Calculated properties

According to r²SCAN, a periodically ordered alloy containing 1 Si_Ge per 16 Ge lattice sites in germanium [Fd-3m, no. 227] (cell formula Ge15Si, SG R3m, charge 0, tensile axis [111], other σ_ij = 0) has an interatomic distance for the most elongated Ge–Ge neighbor pair under 0% tensile strain of 2.462 Å, an interatomic distance for the most elongated Ge–Ge neighbor pair under 1% tensile strain of 2.478 Å, an interatomic distance for the most elongated Ge–Ge neighbor pair under 2.5% tensile strain of 2.504 Å, an interatomic distance for the most elongated Ge–Ge neighbor pair under 5% tensile strain of 2.550 Å, an interatomic distance for the most elongated Ge–Ge neighbor pair under 7.5% tensile strain of 2.601 Å and an interatomic distance for the most elongated Ge–Ge neighbor pair under 10% tensile strain of 2.658 Å.